First-principles data

compound	theory	remark	result
Pm-3m NdZn(100) on Fm-3m Pd(100)	r2SCAN+rVV10	-	ideal work of separation 4.28 J/m2; d_min (film–substrate) 2.40 angstrom; contact potential difference Φ(NdZn) − Φ(Pd) -0.970 eV
Pbca PdSe2(001) on P-4m2 AlInAs2(001) [zincblende (100)]	r2SCAN+rVV10	-	ideal work of separation 0.630 J/m2; d_min (film–substrate) 2.80 angstrom; interface dipole Δ 0.00116 eV
Ni(111)/SrSnO₃(001) interface	r2SCAN+rVV10	this method failed a lab check: a work of adhesion's change between two substrates	ideal work of separation 1.97 J/m2; work of adhesion (lesser of the work of separation and twice the metal surface energy) 1.97 J/m2; angle of contact 102 degrees
R3̄m RbTmO₂(0001) deposited on Pnma LaScO₃(100), coincidence cell 4	r2SCAN+rVV10	-	ideal work of separation 0.267 J/m2; d_min (film–substrate) 3.06 angstrom; interface dipole Δ -0.829 eV
Pnma NiGe(101) on Fd-3m Ge(111)	r2SCAN+rVV10	this method failed a lab check: work of separation	ideal work of separation 2.15 J/m2
Ibam SiS₂(010) deposited on Fd3̄m Si(110), coincidence cell 3	r2SCAN+rVV10	-	ideal work of separation 0.138 J/m2; d_min (film–substrate) 3.32 angstrom; interface dipole Δ -0.527 eV
Fd3̄m HfW₂(110) deposited on Fm3̄m Cs₂ZrCl₆(110)	r2SCAN+rVV10	this method failed a lab check: work of separation	ideal work of separation 1.08 J/m2
Pnma CaZrO₃(001) deposited on Cmc2₁ Sr₂Nb₂O₇(010)	r2SCAN+rVV10	-	ideal work of separation 1.12 J/m2; d_min (film–substrate) 2.33 angstrom; interface dipole Δ -0.0799 eV